DFT results

CH₃CH₂OH(ads) → CH₂CH₂OH(ads) + H(ads) on Ru(0001) at a PhEt precoverage of 1.3 nm⁻², 1.59 nm² cell, PhEt: ethylbenzene | harmonic transition-state theory on RPBE//rev-vdW-DF2 (remark: any barrier to entering the layer is left out) | log10 of the reaction probability per collision from the gas (300 °C, if the layer doesn't block it): -16.9
the reaction CO2* → CO* + O* on Mo(110) precovered with 6.2 O per nm², 1.12 nm² cell | harmonic transition-state theory on r2SCAN+rVV10//rev-vdW-DF2 (remark: the same calculation in rev-vdW-DF2 missed its lab check on clean surfaces' barriers; the layer rearranges into a higher form than its reference, and a lower one may exist; any barrier to entering the layer is left out) | log10 of the reaction probability per collision from the gas (300 °C, if the layer doesn't block it): 0.0
H₂O(ads) → OH(ads) + H(ads) on Ir(111) at a F precoverage of 13.6 nm⁻², 1.03 nm² cell | harmonic transition-state theory on rev-vdW-DF2 (remark: this method missed its lab check on clean surfaces' barriers; any barrier to entering the layer is left out) | log10 of the reaction probability per collision from the gas (300 °C, if the layer doesn't block it): -2.1
the reaction Rh(acac)3* → Rh(acac)2* + acac* on Rh(111) precovered with 5.1 H per nm², 1.57 nm² cell, acac: acetylacetonate | harmonic transition-state theory on r2SCAN+rVV10//rev-vdW-DF2 (remark: the same calculation in rev-vdW-DF2 missed its lab check on clean surfaces' barriers; the energy of spin polarization is rev-vdW-DF2's; any barrier to entering the layer is left out; DFT didn't follow the whole path; the slab's lower magnetic state isn't used; may be too fast, as any rise to the separated fragments isn't counted) | log10 of the reaction probability per collision from the gas (300 °C, if the layer doesn't block it): 0.0
splitting of surface-bound MoOCl₄ into adsorbed MoOCl₃ and one chlorine adatom on the silicon-terminated (112) face of tetragonal MoSi₂ precovered with 19.4 molybdenum atoms per square nanometer, 1.24 nm² cell | harmonic transition-state theory on RPBE//rev-vdW-DF2 (remark: the saddle has no imaginary mode on a rigid slab; an earlier saddle may be higher; may be too fast, as any rise to the separated fragments isn't counted) | log10 of the reaction probability per collision from the gas (300 °C): 0.0